First-principles data

Crystal, System, Functional, Remark, Result
a-SiCN:H with 39 at.% H (modeled as Si36N22C28H54), "reaction Si-H + HBr → Si-Br + H2 of one molecule with one Si-H bond, at one 1.5 Å Si–H bond selected for a low transition-state energy, attacked Si coordinated by 1 H, 1 N and 2 C, leaving H by 1 Si", r2SCAN+rVV10, the glass is a bond-switching model, "ΔZPE of the pre-reaction complex (vs. free molecule + bare glass) 0.03 eV; ZPVE correction to the reaction energy (free molecule and guest-free glass as reactants, by-product released to the gas phase) -0.09 eV"
"a-SiOₓ (x = 1.75, Si40O70 model)", "reaction Si-O + NH3 → Si-NH2 + H-O of one molecule with one Si-O bond, one bond selected for low ETS, r = 1.63 Å, CN(attacked Si) = 4 O, CN(leaving O) = 2 Si, θ(Si–O–Si) = 140°", r2SCAN+rVV10, the glass is a bond-switching model, ΔZPE of the pre-reaction complex (vs. free molecule + bare glass) 0.13 eV; ZPE(TS) − ZPE(free gas) − ZPE(empty glass) 0.00 eV; reaction-energy zero-point correction ΔZPE (free gas and pristine glass as reference) 0.06 eV
amorphous phase of LaAlO3, "reaction La-O + NH3 → La-NH2 + H-O of one molecule with one La-O bond, for cleavage of one typical La–O bond of length 2.45 Å, La center bound to 6 O, departing O bound to 1 Al and 3 La, angles at O of 99°, 112° and 121° to the bond", r2SCAN+rVV10, a learned potential made the glass; other bonds change too, ΔZPE of the pre-reaction complex (vs. free molecule + bare glass) 0.12 eV
hydrogenated amorphous silicon nitride (SiN:H) with 20% H (modelled as Si44N62H26), "reaction Si-N + NH3 → Si-NH2 + H-N of one molecule with one Si-N bond, at one 1.78 Å bond picked for a low transition state, with the attacked Si bonded to 1 H and 3 N, and the leaving N to 3 Si at angles of 107° and 120° to the bond", r2SCAN+rVV10, the glass is a bond-switching model, ΔZPE of the pre-reaction complex (vs. free molecule + bare glass) 0.13 eV; reaction-energy zero-point correction ΔZPE (free gas and pristine glass as reference) 0.09 eV
amorphous phase of HfO2, "reaction Hf-O + NH3 → Hf-NH2 + H-O of one molecule with one Hf-O bond, for a single typical 2.2 Å bond, target Hf 6-fold coordinated by O, leaving O 4-fold by Hf at 99°, 102° and 105° to the bond", r2SCAN+rVV10, a learned potential made the glass; other bonds change too, ΔZPE of the pre-reaction complex (vs. free molecule + bare glass) 0.15 eV
amorphous Hf2Si2O5N2, "reaction Si-N + NH3 → Si-NH2 + H-N of one molecule with one Si-N bond, at one 1.7 Å bond picked as typical, with the attacked Si bonded to 2 O and 2 N, and the leaving N to 3 Si at angles of 122° and 123° to the bond", r2SCAN+rVV10, a learned potential made the glass; other bonds change too, ΔZPE of the pre-reaction complex (vs. free molecule + bare glass) 0.11 eV
porous OSG (SiCOH) network of composition Si27C18O45H54 with three Si atoms for every two methyl groups, "reaction Si-CH3 + NH3 → Si-NH2 + CH4 of one molecule with one Si-CH3 bond, a single typical 1.84 Å bond between the attacked Si (bound to 3 O, 1 C) and the leaving C (bound to 3 H, 1 Si, angles to the bond 111°, 111°, 112°)", r2SCAN+rVV10, the glass is a bond-switching model, "ΔZPE of the pre-reaction complex (vs. free molecule + bare glass) 0.04 eV; ZPE(TS) − ZPE(free gas) − ZPE(empty glass) -0.05 eV; ZPVE correction to the reaction energy (free molecule and guest-free glass as reactants, by-product released to the gas phase) 0.00 eV"
"H-containing amorphous SiOCN (11 at.% H, simulated as Si40O40N18C10H14)", "reaction Si-O + H2 → Si-H + H-O of one molecule with one Si-O bond, at one 1.66 Å bond picked for a low product, with the attacked Si bonded to 2 O, 1 N and 1 C, and the leaving O to 2 Si at an angle of 172° to the bond", r2SCAN+rVV10, the glass is a bond-switching model, ΔZPE of the pre-reaction complex (vs. free molecule + bare glass) 0.11 eV; ZPE(TS) − ZPE(free gas) − ZPE(empty glass) 0.12 eV; reaction-energy zero-point correction ΔZPE (free gas and pristine glass as reference) 0.26 eV
amorphous phase of AlN, "reaction Al-N + NH3 → Al-NH2 + H-N of one molecule with one Al-N bond, at one 2.06 Å bond chosen for a low-lying TS, where the attacked Al has 5 N neighbors and the leaving N has 4 Al, at 99°, 116° and 137° to the bond", r2SCAN+rVV10, a learned potential made the glass; other bonds change too, ΔZPE of the pre-reaction complex (vs. free molecule + bare glass) 0.13 eV; ZPE(TS) − ZPE(free gas) − ZPE(empty glass) 0.02 eV; reaction-energy zero-point correction ΔZPE (free gas and pristine glass as reference) 0.15 eV
amorphous SiO2 containing one OH for every six silicon atoms (simulated as Si36O75H6), "reaction Si-OH + HF → Si-F + H2O of one molecule with one Si-OH bond, at a representative 1.61 Å Si–O bond, with the attacked Si coordinated by 4 O, and the leaving O by 1 H and 1 Si at 124° to that bond", r2SCAN+rVV10, the glass is a bond-switching model, "ΔZPE of the pre-reaction complex (vs. free molecule + bare glass) 0.08 eV; ZPVE correction to the reaction energy (free molecule and guest-free glass as reactants, by-product released to the gas phase) 0.01 eV"
amorphous SrTiO3, "reaction Ti-O + H2O → Ti-OH + H-O of one molecule with one Ti-O bond, at one 1.87 Å bond picked as typical, with the attacked Ti bonded to 4 O, and the leaving O to 2 Ti and 2 Sr at angles of 89°, 91° and 136° to the bond", r2SCAN+rVV10, a learned potential made the glass; other bonds change too, ΔZPE of the pre-reaction complex (vs. free molecule + bare glass) 0.09 eV; reaction-energy zero-point correction ΔZPE (free gas and pristine glass as reference) 0.11 eV
amorphous phase of Si2N2O, "reaction Si-O + HF → Si-F + H-O of one molecule with one Si-O bond, at a typical Si–O–Si linkage of 122°, breaking bond 1.61 Å, target Si bonded to 3 O and 1 N, leaving O to 2 Si", r2SCAN+rVV10, a learned potential made the glass, ΔZPE of the pre-reaction complex (vs. free molecule + bare glass) 0.08 eV
amorphous phase of Y2Si2O7, "reaction Si-O + H2O → Si-OH + H-O of one molecule with one Si-O bond, for a representative 1.66 Å bond between the Si under attack (bound to 4 O) and the leaving-group O (bound to 1 Si and 2 Y, at 99° and 126° to the bond)", r2SCAN+rVV10, a learned potential made the glass; other bonds change too, ΔZPE of the pre-reaction complex (vs. free molecule + bare glass) 0.11 eV; reaction-energy zero-point correction ΔZPE (free gas and pristine glass as reference) 0.12 eV
hydrogenated amorphous SiC with 42 atomic percent hydrogen (simulated as Si40C44H60), "reaction Si-Si + HF → Si-F + H-Si of one molecule with one Si-Si bond, local geometry of one site picked for a low-lying saddle point: 2.47 Å bond from the attacked Si (bound to 3 C, 1 Si) to the leaving Si (bound to 3 C, 1 Si, angles to the bond 101°, 110° and 119°)", r2SCAN+rVV10, the glass is a bond-switching model, ΔZPE of the pre-reaction complex (vs. free molecule + bare glass) 0.05 eV; reaction-energy zero-point correction ΔZPE (free gas and pristine glass as reference) 0.06 eV
Si52N56H16 model of Si-rich a-SiN:H with 13% hydrogen content, "reaction Si-H + HF → Si-F + H2 of one molecule with one Si-H bond, for one typical Si–H bond of length 1.48 Å, with Si bound to 1 H and 3 N and the departing H bound to 1 Si", r2SCAN+rVV10, the glass is a bond-switching model, "ΔZPE of the pre-reaction complex (vs. free molecule + bare glass) 0.07 eV; ZPE(TS) − ZPE(free gas) − ZPE(empty glass) -0.04 eV; ZPVE correction to the reaction energy (free molecule and guest-free glass as reactants, by-product released to the gas phase) -0.14 eV"
"H-containing amorphous SiBCN (8 at.% H, simulated as Si28B24N54C8H10)", "reaction Si-N + H2O → Si-OH + H-N of one molecule with one Si-N bond, for a single typical 1.74 Å bond, target Si 4-fold coordinated by N, leaving N attached to 1 B and 2 Si at 116° and 121° to the bond", r2SCAN+rVV10, the glass is a bond-switching model; other bonds change too; this glass's gap and easiest reactions may be those of defects, ΔZPE of the pre-reaction complex (vs. free molecule + bare glass) 0.12 eV
normal-density SiO2 continuous random network generated by bond switching, "reaction Si-O + NH3 → Si-NH2 + H-O of one molecule with one Si-O bond, one bond selected for low ETS, r = 1.63 Å, CN(attacked Si) = 4 O, CN(leaving O) = 2 Si, θ(Si–O–Si) = 131°", r2SCAN+rVV10, the glass is a bond-switching model, ΔZPE of the pre-reaction complex (vs. free molecule + bare glass) 0.14 eV; ZPE(TS) − ZPE(free gas) − ZPE(empty glass) 0.08 eV; reaction-energy zero-point correction ΔZPE (free gas and pristine glass as reference) 0.08 eV
Si30C10O55H30 model of organosilicate glass (SiCOH) with a methyl-to-silicon ratio of 1:3, "reaction Si-O + NH3 → Si-NH2 + H-O of one molecule with one Si-O bond, for one reaction site picked to give a low-energy product, where O joining 2 Si at 151° is displaced from Si bonded to 3 O and 1 C, breaking a 1.63 Å bond", r2SCAN+rVV10, the glass is a bond-switching model, ΔZPE of the pre-reaction complex (vs. free molecule + bare glass) 0.08 eV; ZPE(TS) − ZPE(free gas) − ZPE(empty glass) 0.05 eV; reaction-energy zero-point correction ΔZPE (free gas and pristine glass as reference) 0.09 eV
amorphous phase of Si3N4, "reaction Si-N + H2 → Si-H + H-N of one molecule with one Si-N bond, one representative bond, d(Si–N) = 1.74 Å, forming ∠Si–N–Si = 93° and 145°, attacked Si bound to 4 N, leaving N to 3 Si", r2SCAN+rVV10, a learned potential made the glass, ΔZPE of the pre-reaction complex (vs. free molecule + bare glass) 0.22 eV
FSG dielectric (SiOF) with [F] = 7 at.% (Si36F8O68), "reaction Si-F + HBr → Si-Br + HF of one molecule with one Si-F bond, one 1.58 Å bond sampled as typical, leaving F initially bonded to 1 Si, attacked Si lying 1.58 Å from its F neighbour and 1.60, 1.60 and 1.63 Å from its three O neighbours", r2SCAN+rVV10, the glass is a bond-switching model, "ΔZPE of the pre-reaction complex (vs. free molecule + bare glass) 0.04 eV; ZPE(TS) − ZPE(free gas) − ZPE(empty glass) 0.00 eV; ZPVE correction to the reaction energy (free molecule and guest-free glass as reactants, by-product released to the gas phase) 0.04 eV"
"a-SiOₓ (x = 1.5, Si44O66 model)", "reaction Si-O + H2O → Si-OH + H-O of one molecule with one Si-O bond, for one representative 1.64 Å Si–O bond, attacked Si coordinated by 4 O, leaving O by 2 Si, Si–O–Si angle 124°", r2SCAN+rVV10, the glass is a bond-switching model, ΔZPE of the pre-reaction complex (vs. free molecule + bare glass) 0.08 eV; reaction-energy zero-point correction ΔZPE (free gas and pristine glass as reference) 0.12 eV
amorphous BN with sp² bonding, "reaction B-N + NH3 → B-NH2 + H-N of one molecule with one B-N bond, one representative bond, d(B–N) = 1.5 Å, forming ∠B–N–B = 114° and 115°, attacked B bound to 3 N, leaving N to 3 B", r2SCAN+rVV10, the glass is a bond-switching model; other bonds change too, ΔZPE of the pre-reaction complex (vs. free molecule + bare glass) 0.18 eV; reaction-energy zero-point correction ΔZPE (free gas and pristine glass as reference) 0.23 eV
amorphous phase of MgAl2O4, "reaction Mg-O + H2O → Mg-OH + H-O of one molecule with one Mg-O bond, for cleavage of one typical Mg–O bond of length 2.08 Å, Mg center bound to 5 O, departing O bound to 1 Al and 3 Mg, angles at O of 89°, 109° and 128° to the bond", r2SCAN+rVV10, a learned potential made the glass; other bonds change too, ΔZPE of the pre-reaction complex (vs. free molecule + bare glass) 0.11 eV; ZPE(TS) − ZPE(free gas) − ZPE(empty glass) 0.00 eV; reaction-energy zero-point correction ΔZPE (free gas and pristine glass as reference) 0.16 eV
"borophosphosilicate glass (Si28B6P4O75, B:P:Si = 3:2:14)", "reaction Si-O + H2O → Si-OH + H-O of one molecule with one Si-O bond, one bond selected for low ETS, r = 1.62 Å, CN(attacked Si) = 4 O, CN(leaving O) = 2 Si, θ(Si–O–Si) = 144°", r2SCAN+rVV10, the glass is a bond-switching model, ΔZPE of the pre-reaction complex (vs. free molecule + bare glass) 0.07 eV; ZPE(TS) − ZPE(free gas) − ZPE(empty glass) -0.02 eV; reaction-energy zero-point correction ΔZPE (free gas and pristine glass as reference) 0.10 eV
amorphous phase of Si4O5N2, "reaction Si-N + HF → Si-F + H-N of one molecule with one Si-N bond, one bond selected for low ETS, r = 1.62 Å, CN(attacked Si) = 4 N, CN(leaving N) = 2 Si, θ(Si–N–Si) = 142°", r2SCAN+rVV10, a learned potential made the glass, ΔZPE of the pre-reaction complex (vs. free molecule + bare glass) 0.07 eV
OSG (SiCOH) with a Si-CH2-Si to Si-O-Si ratio of 1:3 (Si32C16O48H32 cell), "reaction Si-C + HCl → Si-Cl + H-C of one molecule with one Si-C bond, one site picked for a low-lying product, d(Si–C) = 1.9 Å, attacked Si bound to 1 O + 3 C, leaving C to 2 H + 2 Si, ∠Si–C–X = 108°, 109°, 117°", r2SCAN+rVV10, the glass is a bond-switching model, ΔZPE of the pre-reaction complex (vs. free molecule + bare glass) 0.07 eV; ZPE(TS) − ZPE(free gas) − ZPE(empty glass) -0.02 eV; reaction-energy zero-point correction ΔZPE (free gas and pristine glass as reference) 0.15 eV
hydrogenated amorphous Si network (H12Si108) in which 10% of the atoms are H, "reaction Si-Si + NH3 → Si-NH2 + H-Si of one molecule with one Si-Si bond, at one 2.48 Å bond picked for a low transition state, with the attacked Si bonded to 1 H and 3 Si, and the leaving Si to 4 Si at angles of 101°, 118° and 126° to the bond", r2SCAN+rVV10, a learned potential made the glass; other bonds change too; some cells of the glass have a lower form, ΔZPE of the pre-reaction complex (vs. free molecule + bare glass) 0.12 eV
amorphous Al2SiO5, "reaction Si-O + H2O → Si-OH + H-O of one molecule with one Si-O bond, at one 1.61 Å bond picked as typical, with the attacked Si bonded to 4 O, and the leaving O to 2 Si at an angle of 144° to the bond", r2SCAN+rVV10, a learned potential made the glass; other bonds change too, ΔZPE of the pre-reaction complex (vs. free molecule + bare glass) 0.13 eV
Si22C22O33H66 model of organosilicate glass (SiCOH) with a methyl-to-silicon ratio of 1, "reaction Si-CH3 + H2O → Si-OH + CH4 of one molecule with one Si-CH3 bond, scissile bond of 1.85 Å chosen to give a low-energy transition structure, attacked Si center bearing 2 O and 2 C, departing C bearing 3 H and 1 Si, angled 111°, 111° and 113° from that bond", r2SCAN+rVV10, the glass is a bond-switching model, "ΔZPE of the pre-reaction complex (vs. free molecule + bare glass) 0.08 eV; ZPE(TS) − ZPE(free gas) − ZPE(empty glass) -0.01 eV; ZPVE correction to the reaction energy (free molecule and guest-free glass as reactants, by-product released to the gas phase) 0.02 eV"
borosilicate glass with a 4:15 molar ratio of boron to silicon (model composition Si30B8O72), "reaction B-O + H2O → B-OH + H-O of one molecule with one B-O bond, at a representative 1.37 Å B–O bond, attacked B coordinated by 3 O, leaving O by 1 B and 1 Si, B–O–Si angle 130°", r2SCAN+rVV10, the glass is a bond-switching model; other bonds change too, ΔZPE of the pre-reaction complex (vs. free molecule + bare glass) 0.13 eV
amorphous Al2O3, "reaction Al-O + H2S → Al-SH + H-O of one molecule with one Al-O bond, at one 1.82 Å bond picked as typical, with the attacked Al bonded to 5 O, and the leaving O to 3 Al at angles of 118° and 132° to the bond", r2SCAN+rVV10, a learned potential made the glass; other bonds change too; includes a lasting rearrangement of the glass, ΔZPE of the pre-reaction complex (vs. free molecule + bare glass) 0.19 eV
phosphosilicate glass with one P to eight Si (modelled as Si32P4O74), "reaction P=O + NH3 → P(NH2)-OH of one molecule with one P=O bond, at one 1.46 Å bond picked as typical, with the attacked P bonded to O at 1.46, O at 1.55, O at 1.57 and O at 1.58 Å, and the double bond's O to 1 P", r2SCAN+rVV10, the glass is a bond-switching model; other bonds change too, ΔZPE of the pre-reaction complex (vs. free molecule + bare glass) 0.17 eV